First-principles data

## Ti<sub>6</sub>CoGa<sub>2</sub> [P-62m], titanium-site manganese (14-fold site), Mn doping level: 8.33%
PBEsol+DMFT results
largest local d moment surviving at long times in the paramagnet: 2.750 μB
highest instantaneous on-site magnetic moment of the d electrons: 3.189 μB